First-principles data

Q: What does DFT-r2SCAN give for a neutral Zr monovacancy in Zr₃ScN [Pm3̄m, no. 221] (35 atoms per supercell)?
A: The mean outward shift of the defect site's first shell of neighbours is 0.130 Å and the largest shift of a host atom is 0.131 Å.

Q: What does DFT-r2SCAN give for a neutral Yb monovacancy in CsCl-type PdYb (32 atoms per supercell)?
A: The mean outward shift of the defect site's first shell of neighbours is 0.142 Å and the largest shift of a host atom is 0.233 Å.

Q: What does DFT-r2SCAN give for neutral antisite Ag on the Sr sublattice in AgSrBaSb [F4̄3m, no. 216] (32 atoms per supercell)?
A: The mean outward shift of the defect site's first shell of neighbours is 0.053 Å and the largest shift of a host atom is 0.323 Å.

Q: What does DFT-r2SCAN give for neutral antisite As on the Cu sublattice in CuBaAs [P6₃/mmc, no. 194] (24 atoms per supercell)?
A: The mean outward shift of the defect site's first shell of neighbours is 0.239 Å and the largest shift of a host atom is 0.239 Å.

Q: What does DFT-r2SCAN give for neutral antisite Hf on the Fe sublattice in FeHfScMg [P4mm, no. 99] (32 atoms per supercell)?
A: The mean outward shift of the defect site's first shell of neighbours is 0.168 Å and the largest shift of a host atom is 0.170 Å.

Q: What does DFT-r2SCAN give for a neutral Ca vacancy in CaTl2O4 [Cmcm] (42-atom cell)?
A: The mean outward shift of the defect site's first shell of neighbours is 0.154 Å and the largest shift of a host atom is 0.283 Å.

Task: estimate the DFT-r2SCAN result for a neutral Bi monovacancy (site 2 of 2) in Y₅SbBi₄ [Immm, no. 71] (30 atoms per supercell).
Answer: mean outward shift of the defect site's first shell of neighbours 0.035 Å and largest shift of a host atom 0.043 Å

Q: What does DFT-r2SCAN give for neutral antisite Pt on the Si sublattice (site 2 of 3) in Pt₃ScLa₂Si₄ [P4̄m2, no. 115] (30 atoms per supercell)?
A: The mean outward shift of the defect site's first shell of neighbours is 0.200 Å and the largest shift of a host atom is 0.202 Å.

Task: estimate the DFT-r2SCAN result for a neutral P monovacancy (6-fold site) in Ru₆CaP₄ [P6̄m2, no. 187] (33 atoms per supercell).
Answer: mean outward shift of the defect site's first shell of neighbours 0.007 Å and largest shift of a host atom 0.056 Å

Q: What does DFT-r2SCAN give for a neutral Ni monovacancy in SnNiNb [P6₃/mmc, no. 194] (36 atoms per supercell)?
A: The mean outward shift of the defect site's first shell of neighbours is -0.189 Å and the largest shift of a host atom is 0.238 Å.

Q: What does DFT-PBEsol give for a neutral Pt monovacancy in Pd₂PtFe [P4/mmm, no. 123] (32 atoms per supercell)?
A: The mean outward shift of the defect site's first shell of neighbours is -0.050 Å and the largest shift of a host atom is 0.077 Å.

Q: What does DFT-r2SCAN give for a neutral Cu monovacancy (6-fold site) in Zn₂Cu₂Ca [I4/mmm, no. 139] (30 atoms per supercell)?
A: The mean outward shift of the defect site's first shell of neighbours is -0.179 Å and the largest shift of a host atom is 0.584 Å.

Q: What does DFT-PBEsol give for a neutral Se monovacancy (site 1 of 3) in SnAg₂Se₃ [Fdd2, no. 43] (24 atoms per supercell)?
A: The mean outward shift of the defect site's first shell of neighbours is 0.211 Å and the largest shift of a host atom is 1.010 Å.

Task: estimate the DFT-r2SCAN result for a neutral P monovacancy in Ni₅MnP [P4/mmm, no. 123] (28 atoms per supercell).
Answer: mean outward shift of the defect site's first shell of neighbours -0.061 Å and largest shift of a host atom 0.061 Å

Task: estimate the r²SCAN+rVV10 result for a neutral Te vacancy (site 1 of 3) in Ti2MnTe6 [P-3m1] (36-atom cell).
Answer: mean outward shift of the defect site's first shell of neighbours 0.186 Å and largest shift of a host atom 0.308 Å

Task: estimate the DFT-r2SCAN result for a neutral Si vacancy (site 6 of 8) in Si2CGe [Cm] (48-atom cell).
Answer: mean outward shift of the defect site's first shell of neighbours 0.450 Å and largest shift of a host atom 0.535 Å

Task: estimate the DFT-PBEsol result for a neutral In monovacancy (site 4 of 4) in In₄NAs₃ [P2₁, no. 4] (32 atoms per supercell).
Answer: mean outward shift of the defect site's first shell of neighbours -0.320 Å and largest shift of a host atom 0.703 Å

Task: estimate the DFT-r2SCAN result for a neutral O monovacancy (3-fold site) in WYO₄ [C2/c, no. 15] (24 atoms per supercell).
Answer: mean outward shift of the defect site's first shell of neighbours -0.192 Å and largest shift of a host atom 0.380 Å

Task: estimate the DFT-PBEsol result for neutral antisite Mo on the Rh sublattice (site 2 of 3) in CoRh₅Mo₂ [Amm2, no. 38] (32 atoms per supercell).
Answer: mean outward shift of the defect site's first shell of neighbours 0.001 Å and largest shift of a host atom 0.016 Å

Q: What does DFT-r2SCAN give for neutral antisite Pt on the Rh sublattice in PtRhMo₂ [Pmm2, no. 25] (32 atoms per supercell)?
A: The mean outward shift of the defect site's first shell of neighbours is 0.014 Å and the largest shift of a host atom is 0.026 Å.

Q: What does DFT-r2SCAN give for a neutral Zn vacancy in MgCdZn2O4 [Pmm2] (32-atom cell)?
A: The mean outward shift of the defect site's first shell of neighbours is 0.282 Å and the largest shift of a host atom is 0.334 Å.

Q: What does DFT-r2SCAN give for a neutral Pt monovacancy (next to 2 Hf, 8 Pt and 2 Sc) in Pt₆HfSc [P4/mmm, no. 123] (32 atoms per supercell)?
A: The mean outward shift of the defect site's first shell of neighbours is -0.042 Å and the largest shift of a host atom is 0.095 Å.

Q: What does DFT-r2SCAN give for a neutral In monovacancy in In₂AgSr [Cmcm, no. 63] (32 atoms per supercell)?
A: The mean outward shift of the defect site's first shell of neighbours is -0.030 Å and the largest shift of a host atom is 0.292 Å.

Task: estimate the DFT-PBEsol result for a neutral Al monovacancy (site 1 of 2) in thiogallate-type cadmium thioaluminate (35 atoms per supercell).
Answer: mean outward shift of the defect site's first shell of neighbours -0.517 Å and largest shift of a host atom 0.793 Å